Simulation summary

DFT-PBEsol predicts that the Mg$_{3}$IrCu (0 0 1) surface (space group Cmcm, no. 63) (8.9 Å thick film) has a work function of 3.8 eV.